DFT results

| compound | space group | system | functional | result |
|---|---|---|---|---|
| In1 K1 Se1 | Cmcm, #63 | - | HSE12s | V/N 29 Å3/atom |
| Ca1 Ge1 | Cmcm, #63 | biaxially strained by +1.5% in the (001) plane | r²SCAN | theoretical band gap Eg 0.0 eV |
| Al6 Ir1 Pt4 Rh1 | I4/mmm, #139 | - | HSE06 | E_f -1.2 eV atom⁻¹ |
| Na3AlAsP | C2/m | - | r²SCAN | average high-frequency dielectric constant 6.046; orientationally averaged refractive index in the long-wavelength limit 2.459 |
| Al2 In1 N6 Sc3 | P3m1, #156 | - | PBEsol | V/N 10 Å3/atom |
| As1 Ga1 In1 P1 | P3m1, #156 | biaxially strained by +1.6% in the (10-10) plane | r²SCAN | minimum optical phonon frequency ω_min at the Γ point (imaginary modes negative) 35.19 cm⁻¹ |
| S3 Sc2 Y1 | P-3m1, #164 | - | HSE06 | bulk modulus B0 106 GPa |
| F6 K3 Zn1 | P-1, #2 | - | r²SCAN | V/N 16 Å3/atom |
| Ga2 V2 Y1 | I4/mmm, #139 | external pressure of 10 GPa | HISS | V/N 16 Å3/atom |
| Al3 B1 P3 Sb1 | P3m1, #156 | external pressure of 2 GPa | LDA | DOS within ~0.2 eV of EF 0.152 states/eV per atom |
| Cs2 F5 Ga1 | P4/mmm, #123 | - | HSE06 | theoretical band gap Eg 7.6 eV |
| Mn2 S6 Ta1 | C2/m, #12 | - | PBEsol+DMFT | theoretical band gap Eg 0.0 eV |